DFT results

Task: estimate the ωB97M-V/C-PCM//B3LYP-D4 with no outer waters result for the aqueous redox couple [TeO2F4]²⁻/[TeOF4]²⁻, written as [TeO2F4]²⁻ + 2 H⁺ + 2 e⁻ ⇌ [TeOF4]²⁻ + H2O (remark: the same calculation in ωB97M-V/SMD missed its lab check).
Answer: standard reduction potential vs SHE 1.13 V

Q: What does r2SCAN-D4/SMD//B3LYP-D4 with 12 explicit outer waters give for the 2+/1+ couple of [NiF(H2O)5] in water (remark: the method's mean absolute error on like measurements is 0.30 V; a species may have a lower form)?
A: The standard reduction potential vs SHE is 1.95 V.

Q: What does PBE0-D3(BJ)/SMD//B3LYP-D4 with no outer waters and a literature proton hydration energy give for the aqueous half-reaction [TiCl5(H2O)]⁻ + e⁻ ⇌ [TiCl5(H2O)]²⁻ (remark: the same calculation in ωB97M-V/SMD missed its lab check; the method's mean absolute error on like measurements is 0.38 V)?
A: The standard reduction potential vs SHE is -0.04 V.

Q: What does r2SCAN-D4/SMD//B3LYP-D4 with no outer waters and a literature proton hydration energy give for the 2+/1+ couple [Cu(C7H6N2)(H2O)5]²⁺/[Cu(C7H6N2)(H2O)2]⁺ in water, with 3 H2O released (ligand, in any protonation state: benzimidazole) (remark: the same calculation in ωB97M-V/SMD missed its lab check; the method's mean absolute error on like measurements is 0.26 V)?
A: The standard reduction potential vs SHE is 0.51 V.

Q: What does PBE0-D3(BJ)/SMD//B3LYP-D4 with no outer waters give for the aqueous half-reaction [WOF4(H2O)]⁻ + H⁺ + e⁻ ⇌ [WF4(OH)(H2O)]⁻ (remark: the same calculation in ωB97M-V/SMD missed its lab check; the method's mean absolute error on like measurements is 0.38 V)?
A: The standard reduction potential vs SHE is -0.93 V.

Q: What does r2SCAN-D4/SMD//B3LYP-D4 with 12 explicit outer waters give for the aqueous [WOF3(OH)(H2O)]⁻/[WF3(OH)3]²⁻ couple (remark: the method's mean absolute error on like measurements is 0.30 V)?
A: The standard reduction potential vs SHE is -1.40 V.

Q: What does PBE0-D3(BJ)/SMD//B3LYP-D4 with 12 explicit outer waters give for the aqueous half-reaction [Ce(C2O4)(H2O)6]²⁺ + H2O + e⁻ ⇌ [Ce(C2O4)(H2O)7]⁺ (ligand, in any protonation state: oxalate) (remark: the method's mean absolute error on like measurements is 0.19 V)?
A: The standard reduction potential vs SHE is 1.71 V.

Q: What does PBE0-D3(BJ)/SMD//B3LYP-D4 with 12 explicit outer waters give for the one-electron reduction of aqueous [Cu(C9H6NO)(H2O)3]⁺ to neutral [Cu(C9H6NO)(H2O)] with release of 2 H2O (ligand, in any protonation state: 8-hydroxyquinolinate) (remark: the method's mean absolute error on like measurements is 0.19 V)?
A: The standard reduction potential vs SHE is -0.01 V.

Task: estimate the ωB97M-V/SMD//B3LYP-D4 with 12 explicit outer waters result for the aqueous half-reaction [Ni(NH3)2(H2O)4]³⁺ + e⁻ ⇌ [Ni(NH3)2(H2O)4]²⁺ (remark: the method's mean absolute error on like measurements is 0.19 V).
Answer: standard reduction potential vs SHE 2.37 V

Task: estimate the r2SCAN-D4/SMD//B3LYP-D4 with 12 explicit outer waters result for aqueous [TiCl(OH)3(H2O)2] + e⁻ = [TiCl(OH)3(H2O)2]⁻ (remark: the method's mean absolute error on like measurements is 0.30 V).
Answer: standard reduction potential vs SHE -0.83 V

Q: What does ωB97M-V/C-PCM//B3LYP-D4 with no outer waters and a literature proton hydration energy give for the aqueous half-reaction [GeCl2(OH)2(H2O)] + 2 e⁻ ⇌ [GeCl2(OH)2]²⁻ + H2O (remark: the same calculation in ωB97M-V/SMD missed its lab check)?
A: The standard reduction potential vs SHE is -0.23 V.

Task: estimate the ωB97M-V/SMD//B3LYP-D4 with no outer waters result for the aqueous half-reaction [WOF3(OH)(H2O)]⁻ + H⁺ + e⁻ ⇌ [WF3(OH)2(H2O)]⁻ (remark: this method missed its lab check; the method's mean absolute error on like measurements is 0.49 V; a species may have a lower form).
Answer: standard reduction potential vs SHE -0.99 V